DFT results

formula & case & method & remark & result \\
\hline
amorphous Ga-Zn oxide (Ga:Zn = 5:1) & Ga atom (bonded to 5 O at 1.88 to 1.98 Å), defect-free, quenched sample 3 & HSE06 on r2SCAN geometries & such values missed their lab check; a learned potential made the glass & gallium-71 quadrupolar coupling C_Q 25.2 MHz \\
amorphous gallium zinc oxide with an atomic Ga:Zn ratio of 1:1 & Ga atom (bonded to 4 O; 3.93 Å from the defect) at an O vacancy (charge +2; the missing O was bonded to 2 Ga and 1 Zn; nearest metals Ga at 2.0 Å, Ga at 2.4 Å, Zn at 2.7 Å, Ga at 3.5 Å and Ga at 3.7 Å) & LAK on r2SCAN geometries & such values missed their lab check; a learned potential made the glass & gallium-71 quadrupolar coupling C_Q 24.9 MHz \\
amorphous Ga-Zn oxide (Ga:Zn = 2:1) & Ga atom (bonded to 4 O at 1.83 to 1.89 Å), defect-free, quenched sample 4 & HSE06 on r2SCAN geometries & such values missed their lab check; a learned potential made the glass & gallium-71 quadrupolar coupling C_Q 18.9 MHz \\
amorphous Ga-Zn oxide (Ga:Zn = 1:5) & Ga atom (bonded to 4 O; 2.63 Å from the defect) at an O vacancy (charge 0; the missing O was bonded to 1 Ga and 3 Zn; nearest metals Zn at 1.5 Å, Zn at 1.6 Å, Zn at 1.6 Å, Ga at 2.6 Å and Zn at 3.2 Å) & r²SCAN & such values missed their lab check; a learned potential made the glass & gallium-71 quadrupolar coupling C_Q -18.3 MHz; EFG asymmetry parameter η 0.74 \\
amorphous indium gallium oxide with an atomic In:Ga ratio of 1:2 & Ga atom (bonded to 5 O at 1.82 to 2.00 Å), quenched structure 5, no defects & HSE06 on r2SCAN geometries & such values missed their lab check; a learned potential made the glass & gallium-71 quadrupolar coupling C_Q -8.2 MHz \\
non-crystalline In–Ga–Zn oxide with [In]:[Ga]:[Zn] = 3:2:1 & Ga atom (bonded to 5 O; 3.13 Å from the defect) at an O vacancy holding one H (charge +1; as H on metal; the missing O was bonded to 1 In, 1 Ga and 1 Zn; nearest metals Ga at 1.8 Å, Zn at 1.9 Å, In at 2.3 Å, Ga at 3.2 Å and Ga at 3.5 Å) & r²SCAN & such values missed their lab check; a learned potential made the glass & gallium-71 quadrupolar coupling C_Q -23.2 MHz; EFG asymmetry parameter η 0.73 \\
non-crystalline In–Ga–Zn oxide with [In]:[Ga]:[Zn] = 1:4:1 & Ga atom (bonded to 4 O; 3.95 Å from the defect) at an O vacancy (charge +2; the missing O was bonded to 2 Ga and 1 Zn; nearest metals Ga at 2.3 Å, Zn at 2.4 Å, Ga at 2.6 Å, Ga at 3.5 Å and Ga at 3.6 Å) & r²SCAN & such values missed their lab check; a learned potential made the glass & gallium-71 quadrupolar coupling C_Q -21.2 MHz; EFG asymmetry parameter η 0.52 \\
non-crystalline In–Ga–Zn oxide with [In]:[Ga]:[Zn] = 1:3:6 & Ga atom (bonded to 4 O; 3.74 Å from the defect) at interstitial H (charge +1; as a hydroxyl; nearest metals Zn at 2.4 Å, Zn at 2.4 Å, Zn at 2.6 Å, Ga at 2.8 Å and Zn at 2.8 Å) & LAK on r2SCAN geometries & such values missed their lab check; a learned potential made the glass; includes a lasting rearrangement of the glass & gallium-71 quadrupolar coupling C_Q -11.6 MHz \\
amorphous In-Ga-Zn oxide (In:Ga:Zn = 2:3:1) & Ga atom (bonded to 5 O at 1.85 to 2.05 Å), defect-free, quenched sample 3 & HSE06 on r2SCAN geometries & such values missed their lab check; a learned potential made the glass & gallium-71 quadrupolar coupling C_Q 7.5 MHz \\
amorphous InGaZnO4 & Ga atom (bonded to 4 O; 3.91 Å from the defect) at an O vacancy with one H 3.4 Å away (charge -1; as H on metal; the missing O was bonded to 3 In and 1 Ga; the metals nearest to the vacant site are Ga at 1.5 Å, Zn at 1.9 Å, Ga at 2.2 Å, Zn at 3.2 Å and Ga at 3.3 Å) & LAK on r2SCAN geometries & such values missed their lab check; a learned potential made the glass; metals trap two of the electrons, and in HSE06 such forms are almost never as stable as charge +1 & gallium-71 quadrupolar coupling C_Q 21.4 MHz \\
amorphous indium gallium oxide with an atomic In:Ga ratio of 3:1 & Ga atom (bonded to 6 O at 1.93 to 2.15 Å), quenched structure 5, no defects & HSE06 on r2SCAN geometries & such values missed their lab check; a learned potential made the glass & gallium-71 quadrupolar coupling C_Q 10.0 MHz \\
amorphous indium gallium oxide with an atomic In:Ga ratio of 1:1 & Ga atom (bonded to 5 O; to 4 O without the defect; 2.49 Å from the defect) at interstitial H (charge +1; as a hydroxyl; nearest metals Ga at 2.5 Å, In at 2.6 Å, Ga at 2.6 Å, Ga at 2.7 Å and In at 2.8 Å) & r²SCAN & such values missed their lab check; a learned potential made the glass; includes a lasting rearrangement of the glass & gallium-71 quadrupolar coupling C_Q 17.0 MHz; EFG asymmetry parameter η 0.86 \\
amorphous In-Ga oxide (In:Ga = 1:5) & Ga atom (bonded to 4 O at 1.83 to 1.88 Å) (the higher in coupling of 2 such), defect-free, quenched sample 5 & HSE06 on r2SCAN geometries & such values missed their lab check; a learned potential made the glass & gallium-71 quadrupolar coupling C_Q -11.4 MHz \\
amorphous indium gallium oxide with an atomic In:Ga ratio of 2:1 & Ga atom (bonded to 5 O; 3.31 Å from the defect) at interstitial H (charge -1; as a hydroxyl; nearest metals In at 2.6 Å, In at 2.6 Å, In at 2.6 Å, Ga at 2.8 Å and In at 2.9 Å) & LAK on r2SCAN geometries & such values missed their lab check; a learned potential made the glass; it may ionize in a larger cell; metals trap two of the electrons, and in HSE06 such forms are almost never as stable as charge +1; the sign means little, as η is near 1 & gallium-71 quadrupolar coupling C_Q 8.1 MHz \\
amorphous Ga₂O₃ & Ga atom (bonded to 4 O and 1 H; to 4 O without the defect; 2.01 Å from the defect) at an O vacancy holding one H (charge -1; as H on metal; the missing O was bonded to 3 Ga; nearest metals Ga at 1.5 Å, Ga at 1.7 Å, Ga at 2.0 Å, Ga at 3.1 Å and Ga at 3.3 Å) & HSE06 on r2SCAN geometries & such values missed their lab check; a learned potential made the glass; metals trap two of the electrons & gallium-71 quadrupolar coupling C_Q 27.3 MHz \\
non-crystalline In–Ga–Zn oxide with [In]:[Ga]:[Zn] = 2:1:3 & Ga atom (with a share of the trapped electrons; neighbours O at 1.84, 1.87 and 1.90 Å; nearest metal Zn at 2.45 Å; 2.87 Å from the defect) at an O vacancy holding one H (charge -1; as H on metal; the missing O was bonded to 2 In and 2 Zn; nearest metals In at 2.2 Å, In at 2.3 Å, Zn at 2.4 Å, Ga at 2.9 Å and Zn at 3.0 Å) & LAK on r2SCAN geometries & such values missed their lab check; a learned potential made the glass; it may ionize in a larger cell; metals trap two of the electrons, and in HSE06 such forms are almost never as stable as charge +1; the sign means little, as η is near 1 & gallium-71 quadrupolar coupling C_Q 15.4 MHz; EFG asymmetry parameter η 0.99 \\